Crystal, Theory, Remark, Reaction energy (each species adsorbed separately) [eV]
dissociation of adsorbed Ir(CH2CHCH) into adsorbed Ir and adsorbed CH2CHCH on the mixed Al/Ir-terminated IrAl(110) surface, r2SCAN+rVV10//rev-vdW-DF2, this method puts whole depositions too far uphill, 1.03